Computed values

At the r2SCAN+U level, monoclinic lithium chromium diphosphate (LiCrP2O7) (C2) shows a separation of the two highest valence bands in the VBM spin channel of 0.00 eV.

According to r2SCAN+rVV10, triclinic C14H18CoN12O8 (P-1) has a separation of the two highest valence bands in the VBM spin channel of 0.03 eV and an absolute energy difference between the majority- and minority-spin VBMs of 0.37 eV.